* Ag2MgSnS4 (space group I-4, no. 82), Al at the Mg position, in the growth that favours it most: r2SCAN with HSE06 band edges (remark: further charges may be stable) energy of formation for net charge +1 with the electron chemical potential at the VBM -0.66 eV, energy of formation for net charge -1 with the electron chemical potential at the VBM 3.35 eV
* Ba5Er2Al2ZrO13 (space group P6_3/mmc, no. 194), (0001) face, outermost layer a half-occupied layer of BaO, subsurface Al: DFT-r2SCAN outward relaxation of surface Ba atoms relative to the slab center -0.31 Å, outward relaxation of surface O atoms relative to the slab center -0.13 Å
* AgCuGa2O4 (space group P-6m2, no. 187), (10-10) face, outermost layer AgO2, subsurface 2 Ga, from the bulk band edges: DFT-r2SCAN conduction band minimum below the vacuum level 4.37 eV
* CrRu6Al5 (space group Cmmm, no. 65), (010) face, outermost layer Ru2Al2, subsurface CrRu2Al: DFT-r2SCAN mean in-plane tensile surface stress 2.3 N/m